Crystal, Case, Theory, Enthalpy of mixing from the two-dimensional end members Pt2SSe3 and Sn2SSe3 of the same structure type [meV per atom]
SnPt3S2Se6, ultrathin sheet, GGA-PBEsol, -8.215